PbIF [P4/nmm]; r2SCAN+rVV10; mass density 7.43 g/cm^3; energy relative to competing phases -15 meV per atom; atomization energy per atom 3.50 eV/atom
Rb2PdBr4 [P4/mmm]; r2SCAN+rVV10 with independent particles and HSE06's gap, at long wavelengths; static birefringence Δn (IPA) 0.240; zero-frequency IPA refractive index n(0) 1.79
Ba2TiO3(TeO3) [R3m]; HSE06 hybrid DFT; ΔE_f -2.5 eV/atom
Lu2O2IBr [P4/nmm]; r2SCAN meta-GGA (remark: or more); maximum directional electron effective mass 50 m_0; largest principal effective mass of holes 50 m_0